| compound | symmetry | system | theory | largest shift of a host atom [Å] |
|---|---|---|---|---|
| trigonal MoSSe | No. 156 | neutral Mo self-interstitial, cell size N_atoms = 36 | PBE+D3(BJ) | 1.504 |